1. Ti6ZnAl (space group No. 200): HSEsol Poisson's ratio from the Hill-averaged bulk and shear moduli 0.250, longitudinal wave velocity of the polycrystalline aggregate 6.723 km s⁻¹, S-wave velocity of the polycrystalline material 3.881 km s⁻¹, Debye characteristic temperature from elastic data 510.8 K